{"compound": "(Zn, Ti)-codoped w-AlN with Zn on 8.33% and Ti on 8.33% of cation sites", "system": "(0001) film at -3% biaxial strain, one quasi-random Al40Zn4Ti4N48 cell, single domain", "method": "r²SCAN+rVV10", "remark": "this method missed its lab check", "d33,eff of a clamped film along the film normal [pm/V]": 2.62}